First-principles data

Cr3Si-type V₃Ni
functional: r2SCAN meta-GGA
nearest neighbours (V–V): 2.32 Å
nearest neighbours (V–Ni): 2.59 Å

Mn₂CrO₆ [#162]
functional: r2SCAN+U
nearest neighbours (Mn–O): 1.88 Å
nearest neighbours (Cr–O): 1.94 Å

KPbSbBr₆ [#163]
functional: r2SCAN+rVV10
nearest neighbours (Sb–Br): 2.82 Å
nearest neighbours (Pb–Br): 3.02 Å
nearest neighbours (K–Br): 3.24 Å

TlTm(SO₄)₂ [#12]
functional: r2SCAN meta-GGA
nearest neighbours (S–O): 1.45 Å
nearest neighbours (Tm–O): 2.16 Å
nearest neighbours (Tl–O): 3.03 Å

Cs₂LaPrSe₄ [#10]
functional: r2SCAN+rVV10
nearest neighbours (Pr–Se): 3.01 Å
nearest neighbours (La–Se): 3.03 Å
nearest neighbours (Cs–Se): 3.60 Å

Ca₃AgIn₁₂ [#123]
functional: r2SCAN meta-GGA
nearest neighbours (Ag–In): 3.14 Å
nearest neighbours (In–In): 3.14 Å
nearest neighbours (Ca–In): 3.28 Å

Hf₄AlP [#124]
functional: r2SCAN meta-GGA
nearest neighbours (Al–Al): 2.63 Å
nearest neighbours (P–P): 2.63 Å
nearest neighbours (Hf–P): 2.75 Å

Ca3Zn2In3 [Cmcm]
functional: r2SCAN meta-GGA
nearest neighbours (Zn–In): 2.70 Å
nearest neighbours (Ca–In): 3.27 Å
nearest neighbours (Ca–Zn): 3.27 Å

Mg2PtAl6 [P-3m1]
functional: r2SCAN meta-GGA
nearest neighbours (Pt–Al): 2.58 Å
nearest neighbours (Mg–Al): 3.02 Å

Sr₃Au₈Bi [#160]
functional: r2SCAN meta-GGA
nearest neighbours (Au–Au): 2.82 Å
nearest neighbours (Sr–Au): 3.24 Å
nearest neighbours (Au–Bi): 3.34 Å

C4H6N4O4 [P-1]
functional: r2SCAN+rVV10
nearest neighbours (H–N): 1.02 Å
nearest neighbours (C–O): 1.23 Å
nearest neighbours (O–N): 1.26 Å
nearest neighbours (C–N): 1.35 Å

Hg₂SIBr [#12]
functional: r2SCAN+rVV10
nearest neighbours (Hg–S): 2.36 Å
nearest neighbours (Hg–Br): 2.48 Å
nearest neighbours (Hg–I): 2.77 Å

Ca4Ir8P7 [P21/m]
functional: r2SCAN meta-GGA
nearest neighbours (Ir–P): 2.27 Å
nearest neighbours (Ca–P): 2.73 Å

C14H10N2O5Zn [P2/c]
functional: r2SCAN+rVV10
nearest neighbours (H–O): 0.99 Å
nearest neighbours (H–C): 1.08 Å
nearest neighbours (N–N): 1.26 Å
nearest neighbours (C–O): 1.27 Å
nearest neighbours (C–C): 1.39 Å
nearest neighbours (Zn–O): 1.95 Å

Na₂LiAgSe₂ [#72]
functional: r2SCAN meta-GGA
nearest neighbours (Li–Se): 2.62 Å
nearest neighbours (Ag–Se): 2.76 Å
nearest neighbours (Na–Se): 2.94 Å

NaAlCrF₆ [#74]
functional: r2SCAN+U
nearest neighbours (Al–F): 1.78 Å
nearest neighbours (Cr–F): 1.94 Å
nearest neighbours (Na–F): 2.60 Å